Calculated properties

Calculations on silicon at an interstitial site (Si(i)) in anatase titanium(IV) oxide in I41/amd (most stable configuration on the diffusion path) with r2SCAN (remark: not checked against measurements) yield a lowest principal elastic dipole moment at charge +4 and EF = Ev (positive sign: defect expands the lattice) of 15.5 eV, an elastic dipole tensor, middle principal component, q = +4, EF at VBM, positive if the defect expands the lattice of 18.9 eV and a P_max(q = +4, EF = E_VBM), largest eigenvalue of the elastic dipole tensor (positive = expansion) of 19.5 eV.

With HSE06, we obtain for the vacancy-boron pair (VN–BGa) in wurtzite gallium mononitride in P63mc (lowest-energy configuration for each charge state) (remark: not checked against measurements) a lowest principal elastic dipole moment at charge +1 and EF = Ev (positive sign: defect expands the lattice) of -20.4 eV, an elastic dipole tensor, middle principal component, q = +1, EF at VBM, positive if the defect expands the lattice of -20.4 eV and a P_max(q = +1, EF = E_VBM), largest eigenvalue of the elastic dipole tensor (positive = expansion) of -3.0 eV.

With RPBE, we obtain for a cobalt-vacancy complex (VCu–CoCu) in copper in Fm-3m (most stable configuration on the diffusion path) (remark: a rival form or path lies close; the same calculation in PBEsol missed its lab check) a lowest eigenvalue of the elastic dipole tensor (positive for lattice expansion) of -3.8 eV, an intermediate principal elastic dipole component (sign convention: positive = expansive) of -3.8 eV and an elastic dipole tensor, max. principal value (> 0 for expansion) of -3.7 eV.

Calculations on the vacancy-zirconium pair (VCo–ZrCo) in fluorite-type cobalt disilicide in Fm-3m (most stable configuration on the diffusion path) with RPBE (remark: a rival form or path lies close; not checked against measurements) yield a lowest eigenvalue of the elastic dipole tensor (positive for lattice expansion) of 2.0 eV, an intermediate principal elastic dipole component (sign convention: positive = expansive) of 18.2 eV and an elastic dipole tensor, max. principal value (> 0 for expansion) of 19.2 eV.

Calculations on a titanium atom occupying a zirconium lattice site (TiZr) in baddeleyite (zirconium(IV) oxide) (lowest-energy configuration for each charge state) with HSE06 (remark: the supercell may bias an open shell's anisotropy; not checked against measurements) yield a lowest principal elastic dipole moment at charge -1 and EF = Ev (positive sign: defect expands the lattice) of -5.6 eV, an elastic dipole tensor, middle principal component, q = -1, EF at VBM, positive if the defect expands the lattice of -4.6 eV and a P_max(q = -1, EF = E_VBM), largest eigenvalue of the elastic dipole tensor (positive = expansion) of -0.2 eV.

Calculations on a tungsten-vacancy complex (VTi–WTi) in hexagonal close-packed titanium (most stable configuration on the diffusion path) with RPBE (remark: a rival form or path lies close; the same calculation in PBEsol missed its lab check) yield a lowest eigenvalue of the elastic dipole tensor (positive for lattice expansion) of -8.2 eV, an intermediate principal elastic dipole component (sign convention: positive = expansive) of -6.6 eV and an elastic dipole tensor, max. principal value (> 0 for expansion) of -3.6 eV.

With DD-r²SCAN, we obtain for Ge on N's site in β-Si3N4 in P63/m (in its lowest form at each charge) (remark: not checked against measurements) a lowest principal elastic dipole moment at charge +1 and EF = Ev (positive sign: defect expands the lattice) of 4.6 eV, an elastic dipole tensor, middle principal component, q = +1, EF at VBM, positive if the defect expands the lattice of 37.3 eV and a P_max(q = +1, EF = E_VBM), largest eigenvalue of the elastic dipole tensor (positive = expansion) of 37.3 eV.

With r2SCAN, we obtain for Sn on Si's site next to a vacancy of Si in 4H-SiC in P63mc (in the lowest form on its migration path) (remark: a rival form or path lies close; the supercell may bias an open shell's anisotropy; not checked against measurements) a lowest principal elastic dipole moment at charge -2 and EF = Ev (positive sign: defect expands the lattice) of 13.7 eV, an elastic dipole tensor, middle principal component, q = -2, EF at VBM, positive if the defect expands the lattice of 14.6 eV and a P_max(q = -2, EF = E_VBM), largest eigenvalue of the elastic dipole tensor (positive = expansion) of 27.2 eV.

With DD-r²SCAN, we obtain for vanadium (V, which isn't a vacancy) on B's site in BN in F-43m (in its lowest form at each charge) (remark: not checked against measurements) a lowest principal elastic dipole moment at charge -1 and EF = Ev (positive sign: defect expands the lattice) of 29.4 eV, an elastic dipole tensor, middle principal component, q = -1, EF at VBM, positive if the defect expands the lattice of 29.4 eV and a P_max(q = -1, EF = E_VBM), largest eigenvalue of the elastic dipole tensor (positive = expansion) of 36.6 eV.

Calculations on interstitial H in C in Fd-3m (in the lowest form on its migration path) with r2SCAN (remark: this method missed its lab check) yield a lowest principal elastic dipole moment at charge +1 and EF = Ev (positive sign: defect expands the lattice) of 5.0 eV, an elastic dipole tensor, middle principal component, q = +1, EF at VBM, positive if the defect expands the lattice of 5.2 eV and a P_max(q = +1, EF = E_VBM), largest eigenvalue of the elastic dipole tensor (positive = expansion) of 24.1 eV.

With DD-r²SCAN, we obtain for interstitial fluorine (F(i)) in fluorite calcium difluoride (lowest-energy configuration for each charge state) (remark: the supercell may bias an open shell's anisotropy; not checked against measurements) a lowest principal elastic dipole moment at charge 0 (positive sign: defect expands the lattice) of 1.0 eV, an intermediate principal elastic dipole component, charge 0 (sign convention: positive = expansive) of 4.9 eV and an elastic dipole tensor, max. principal value (q = 0, > 0 for expansion) of 4.9 eV.

With DD-r²SCAN, we obtain for gold at an interstitial site (Au(i)) in alpha-quartz silicon(IV) oxide (lowest-energy configuration for each charge state) (remark: a doubtful state; not checked against measurements) a lowest principal elastic dipole moment at charge -1 and EF = Ev (positive sign: defect expands the lattice) of 1.0 eV, an elastic dipole tensor, middle principal component, q = -1, EF at VBM, positive if the defect expands the lattice of 13.2 eV and a P_max(q = -1, EF = E_VBM), largest eigenvalue of the elastic dipole tensor (positive = expansion) of 17.1 eV.

With HSE06, we obtain for Al on Si's site next to Al on Si's site in diamond cubic Si in Fd-3m (in its lowest form at each charge) a lowest principal elastic dipole moment at charge 0 (positive sign: defect expands the lattice) of -0.9 eV, an intermediate principal elastic dipole component, charge 0 (sign convention: positive = expansive) of 11.7 eV and an elastic dipole tensor, max. principal value (q = 0, > 0 for expansion) of 11.7 eV.

Calculations on the oxygen-oxygen pair (O(i)–O(i)) in bixbyite yttrium sesquioxide (lowest-energy configuration for each charge state) with r2SCAN (remark: not checked against measurements) yield a lowest principal elastic dipole moment at charge 0 (positive sign: defect expands the lattice) of 4.6 eV, an intermediate principal elastic dipole component, charge 0 (sign convention: positive = expansive) of 16.2 eV and an elastic dipole tensor, max. principal value (q = 0, > 0 for expansion) of 19.7 eV.

Calculations on a vanadium atom occupying a hafnium lattice site in monoclinic hafnium(IV) oxide in P21/c (lowest-energy configuration for each charge state) with DD-r²SCAN (remark: not checked against measurements) yield a lowest principal elastic dipole moment at charge +1 and EF = Ev (positive sign: defect expands the lattice) of -16.1 eV, an elastic dipole tensor, middle principal component, q = +1, EF at VBM, positive if the defect expands the lattice of -7.4 eV and a P_max(q = +1, EF = E_VBM), largest eigenvalue of the elastic dipole tensor (positive = expansion) of 1.7 eV.

With r2SCAN, we obtain for Tc on Ga's site in InGaZnO4 in P2/m (with its cations ordered, in its lowest form at each charge) (remark: the supercell may bias an open shell's anisotropy; not checked against measurements) a lowest principal elastic dipole moment at charge +2 and EF = Ev (positive sign: defect expands the lattice) of 5.3 eV, an elastic dipole tensor, middle principal component, q = +2, EF at VBM, positive if the defect expands the lattice of 8.2 eV and a P_max(q = +2, EF = E_VBM), largest eigenvalue of the elastic dipole tensor (positive = expansion) of 16.6 eV.

With DD-r²SCAN, we obtain for the hydrogen-gallium pair (H(i)–Ga(Sn)) in rutile tin(IV) oxide in P42/mnm (lowest-energy configuration for each charge state) (remark: the supercell may bias an open shell's anisotropy; not checked against measurements) a lowest principal elastic dipole moment at charge +1 and EF = Ev (positive sign: defect expands the lattice) of -4.0 eV, an elastic dipole tensor, middle principal component, q = +1, EF at VBM, positive if the defect expands the lattice of -2.1 eV and a P_max(q = +1, EF = E_VBM), largest eigenvalue of the elastic dipole tensor (positive = expansion) of 0.5 eV.

With HSE06, we obtain for the tungsten-fluorine pair (WHf–FO) in hafnium zirconate in Pc (atomically ordered alloy, global-minimum geometry for each charge state q) (remark: the supercell may bias an open shell's anisotropy; not checked against measurements) a lowest principal elastic dipole moment at charge -1 and EF = Ev (positive sign: defect expands the lattice) of 3.1 eV, an elastic dipole tensor, middle principal component, q = -1, EF at VBM, positive if the defect expands the lattice of 7.3 eV and a P_max(q = -1, EF = E_VBM), largest eigenvalue of the elastic dipole tensor (positive = expansion) of 10.9 eV.

Calculations on the carbon-aluminum pair (CO–AlIn) in bixbyite diindium trioxide in Ia-3 (lowest-energy configuration for each charge state) with r2SCAN (remark: not checked against measurements) yield a lowest principal elastic dipole moment at charge +2 and EF = Ev (positive sign: defect expands the lattice) of 9.8 eV, an elastic dipole tensor, middle principal component, q = +2, EF at VBM, positive if the defect expands the lattice of 15.0 eV and a P_max(q = +2, EF = E_VBM), largest eigenvalue of the elastic dipole tensor (positive = expansion) of 23.6 eV.

Calculations on aluminum at an interstitial site (Al(i)) in zircon-type hafnium(IV) silicate (most stable configuration on the diffusion path) with HSE06 (remark: not checked against measurements) yield a lowest principal elastic dipole moment at charge +3 and EF = Ev (positive sign: defect expands the lattice) of 7.0 eV, an elastic dipole tensor, middle principal component, q = +3, EF at VBM, positive if the defect expands the lattice of 11.6 eV and a P_max(q = +3, EF = E_VBM), largest eigenvalue of the elastic dipole tensor (positive = expansion) of 19.7 eV.

Calculations on a zinc atom occupying a copper lattice site (ZnCu) in theta-copper dialuminide with r2SCAN (remark: not checked against measurements) yield a lowest eigenvalue of the elastic dipole tensor (positive for lattice expansion) of 2.8 eV, an intermediate principal elastic dipole component (sign convention: positive = expansive) of 2.8 eV and an elastic dipole tensor, max. principal value (> 0 for expansion) of 3.2 eV.

Calculations on Mo on Nb's site next to a vacancy of Nb in Nb in Im-3m (in the lowest form on its migration path) with RPBE (remark: a rival form or path lies close; the same calculation in PBEsol missed its lab check) yield a lowest eigenvalue of the elastic dipole tensor (positive for lattice expansion) of -10.8 eV, an intermediate principal elastic dipole component (sign convention: positive = expansive) of -10.7 eV and an elastic dipole tensor, max. principal value (> 0 for expansion) of -10.7 eV.

With r2SCAN, we obtain for tin at an interstitial site (Sn(i)) in beta-gallium sesquioxide (most stable configuration on the diffusion path) (remark: a rival form or path lies close; not checked against measurements) a lowest principal elastic dipole moment at charge +2 and EF = Ev (positive sign: defect expands the lattice) of 22.5 eV, an elastic dipole tensor, middle principal component, q = +2, EF at VBM, positive if the defect expands the lattice of 30.3 eV and a P_max(q = +2, EF = E_VBM), largest eigenvalue of the elastic dipole tensor (positive = expansion) of 33.6 eV.

With HSE06, we obtain for interstitial Zn in hexagonal La2O3 in P-3m1 (in the lowest form on its migration path) (remark: not checked against measurements) a lowest principal elastic dipole moment at charge 0 (positive sign: defect expands the lattice) of 7.7 eV, an intermediate principal elastic dipole component, charge 0 (sign convention: positive = expansive) of 11.7 eV and an elastic dipole tensor, max. principal value (q = 0, > 0 for expansion) of 13.5 eV.